Simulation summary

Ca3Bi2 (space group P-3m1) was studied in DD-RSH-CAM with spin-orbit coupling, where its calculated smallest vertical gap relative to the band gap E_g, both from DD-RSH-CAM equals 0.00 eV.
Na2Ca3AuSb3 (space group Amm2) was studied in DD-RSH-CAM with spin-orbit coupling, where its calculated smallest vertical gap relative to the band gap E_g, both from DD-RSH-CAM equals 0.00 eV.
Within DD-RSH-CAM with spin-orbit coupling, Mg2P2Se6 (space group R-3, no. 148) is found to have a calculated smallest vertical gap relative to the band gap E_g, both from DD-RSH-CAM of 0.00 eV.
Within DD-RSH-CAM with spin-orbit coupling, CsTaO2F2 (space group P-62m) is found to have a calculated smallest vertical gap relative to the band gap E_g, both from DD-RSH-CAM of 0.75 eV.
Within DD-RSH-CAM with spin-orbit coupling, TlIn2Br3 (space group Cmcm) is found to have a calculated smallest vertical gap relative to the band gap E_g, both from DD-RSH-CAM of 0.24 eV.
HgBaSiTe4 (space group I-4, no. 82) was studied in DD-RSH-CAM with spin-orbit coupling, where its calculated smallest vertical gap relative to the band gap E_g, both from DD-RSH-CAM equals 0.00 eV.
NaH2S(SeH) (space group P21) was studied in DD-RSH-CAM with spin-orbit coupling, where its calculated smallest vertical gap relative to the band gap E_g, both from DD-RSH-CAM equals 0.02 eV.
Within DD-RSH-CAM, VK2F7 (space group Cmme, no. 67) is found to have a calculated smallest vertical gap relative to the band gap E_g, both from DD-RSH-CAM of 0.00 eV.
Li6GeBr8 (space group Fm-3m, no. 225) was studied in DD-RSH-CAM with spin-orbit coupling, where its calculated smallest vertical gap relative to the band gap E_g, both from DD-RSH-CAM equals 0.29 eV.
La4B5H9O10 (space group C2, no. 5) was studied in DD-RSH-CAM with spin-orbit coupling, where its calculated smallest vertical gap relative to the band gap E_g, both from DD-RSH-CAM equals 0.27 eV.
Within DD-RSH-CAM with spin-orbit coupling, AlHgS2 (space group C2/m, no. 12) is found to have a calculated smallest vertical gap relative to the band gap E_g, both from DD-RSH-CAM of 0.28 eV.
Within DD-RSH-CAM with spin-orbit coupling, NaCs2BAs2 (space group Immm, no. 71) is found to have a calculated smallest vertical gap relative to the band gap E_g, both from DD-RSH-CAM of 0.34 eV.